First-principles data

Calculations on Pb$_{4}$OSe$_{3}$ in Pmmn with hybrid DFT (HSE06) yield a calculated minimum direct band gap of 1.23 eV.
Calculations on YGeSbO$_{6}$ in R3 with hybrid DFT (HSE06) yield a calculated minimum direct band gap of 5.56 eV, a mass per unit volume of 5.37 g/cm³ and an E$_{compound}$ − E$_{competing}$ phases of 59 meV atom⁻¹.
Calculations on Li4HfTiN4 in P2/m with hybrid DFT (HSE06) yield a calculated minimum direct band gap of 2.28 eV.
With hybrid DFT (HSE06), we obtain for NaTlF$_{4}$ in P4/mmm a calculated minimum direct band gap of 4.17 eV.
Calculations on SrAc$_{2}$S$_{2}$F$_{4}$ in I4/mmm with hybrid DFT (HSE06) yield a calculated minimum direct band gap of 3.13 eV.
With hybrid DFT (HSE06), we obtain for ZrNF in P2$_{1}$/c a calculated minimum direct band gap of 3.75 eV, a mass per unit volume of 5.45 g/cm³ and an E$_{compound}$ − E$_{competing}$ phases of -95 meV atom⁻¹.
Calculations on CsAu2F7 in Aea2 with hybrid DFT (HSE06) yield a calculated minimum direct band gap of 4.14 eV.
Calculations on Sr3MoO6 in R-3 with hybrid DFT (HSE06) yield a calculated minimum direct band gap of 3.89 eV.
With r²SCAN+rVV10, we obtain for KNaAs$_{2}$H$_{4}$ in C2 a calculated minimum direct band gap of 2.61 eV.
Calculations on NaTlO in C2/m with r²SCAN+rVV10 yield a calculated minimum direct band gap of 1.45 eV.
Calculations on HgTaO$_{3}$ in C2/m with hybrid DFT (HSE06) yield a calculated minimum direct band gap of 3.84 eV, a mass per unit volume of 7.95 g/cm³ and an E$_{compound}$ − E$_{competing}$ phases of 76 meV atom⁻¹.
With hybrid DFT (HSE06), we obtain for Cs$_{2}$TlBi in Fm$\bar{3}$m a calculated minimum direct band gap of 0.92 eV.